First-principles data

Compound	Symmetry	Case	Theory	Mean NN distance [Å]	Slab thickness between the outermost nuclei [Å]	min. internuclear distance [Å]
ZrSnS4	Imma	(110) surface, 10.3 Å film	r2SCAN	2.454	8.665	2.391